Simulation summary

With r²SCAN molecular dynamics, we obtain for one impact of a neutral 25 eV H atom on initially bare Si(100), with buckled dimers (p(2×2)), after adding 10.2 Cl per nm² (incident along the normal, aimed at a point 0.1 Å from the highest Si atom, on a line that passes 1.85 Å from Cl 1.0 Å above the top and 0.10 Å from Si at the top, slab at 0 K, depths below the host's highest atom, negative above it) (remark: the pseudopotentials make the closest collision's repulsion too low; one trajectory, not a mean) an instantaneous depth of the bombarding particle 5.5 fs into the trajectory of -0.99 Å, an instantaneous depth of the bombarding particle 6.6 fs into the trajectory of -1.57 Å, an instantaneous depth of the bombarding particle 7.5 fs into the trajectory of -2.14 Å, an instantaneous depth of the bombarding particle 8.5 fs into the trajectory of -2.71 Å and an instantaneous depth of the bombarding particle 9.5 fs into the trajectory of -3.29 Å. With r²SCAN molecular dynamics, we obtain for one impact of a neutral 50 eV Ar atom on clean β-Si3N4 (0001) surface after reconstruction (θ = 0°, impact point 0.1 Å from the topmost atom, N, trajectory 0.10 Å from top-level N and 1.47 Å from Si lying 0.6 Å beneath the top, T = 0 K, at the instant of maximum force on the projectile) (remark: the slab is thin for this impact; one trajectory, not a mean) a signed depth of the projectile from the uppermost host atom (positive downward) of -0.77 Å.